[GGA-PBE] LuRh [Pm-3m]: G-modulus = 47.2 GPa, Young's modulus = 125 GPa
[r2SCAN+U] CsV(SO4)2 [P-3]: G-modulus = 23 GPa, Young's modulus = 55 GPa
[r²SCAN] CoMo2B2 [No. 71]: G-modulus = 211 GPa, Young's modulus = 521 GPa
[r²SCAN] SrAg2O2 [No. 141]: G-modulus = 21 GPa, Young's modulus = 58 GPa
[GGA-PBE] Au2La [No. 74]: G-modulus = 14 GPa, Young's modulus = 39 GPa
[r2SCAN+rVV10] ScHgRbF6 [No. 47]: G-modulus = 14 GPa, Young's modulus = 37 GPa
[GGA-PBE] CrN [No. 194], nonmagnetic calculation: G-modulus = 253 GPa, Young's modulus = 613 GPa; vs expt.: CrN (B1-NaCl, Fm-3m): Young's modulus 400 GPa
[r2SCAN+rVV10] Sn16ICl8F55 [No. 99]: G-modulus = 20 GPa, Young's modulus = 48 GPa
[r²SCAN] SnAlPtEu [No. 36]: G-modulus = 39 GPa, Young's modulus = 99 GPa
[r²SCAN] HgHf2Se [No. 187]: G-modulus = 17 GPa, Young's modulus = 48 GPa
[r²SCAN] L21 VMn2Si: G-modulus = 144 GPa, Young's modulus = 363 GPa
[r²SCAN] Bi2YO4I [No. 123]: G-modulus = 42 GPa, Young's modulus = 105 GPa
[r²SCAN] β-Li3PO4: G-modulus = 45.8 GPa, Young's modulus = 115 GPa
[r²SCAN] Nb2MgLiB6 [No. 160], nonmagnetic calculation: G-modulus = 77 GPa, Young's modulus = 191 GPa
[r²SCAN] CoMoP [No. 189]: G-modulus = 141 GPa, Young's modulus = 361 GPa
[r²SCAN] Be2Eu3Si4 [No. 189]: G-modulus = 63.1 GPa, Young's modulus = 145 GPa